Simulation summary

Within PBEsol on HSE06 geometries, the point defect Ru_Zn in wurtzite ZnO (charge +1, spin 5/2, about C3v symmetry, nucleus: Ru with 4 O at 2.04 to 2.05 Å, part of the defect and with the most spin) (remark: not checked against measurements) is found to have a quadrupole coupling eQVzz/h of ¹⁰¹Ru of 14.1 MHz.
Ru on Hf's site in monoclinic HfO2 (P21/c) (charge -3, spin 1/2, about C1 symmetry, nucleus: Ru with 4 O at 2.02 to 2.13 Å and 1 Hf at 2.67 Å, part of the defect and with the most spin) was studied in r²SCAN on HSE06 geometries (remark: not checked against measurements; this charge is never the stable one), where its quadrupole coupling eQVzz/h of ¹⁰¹Ru equals -160 MHz.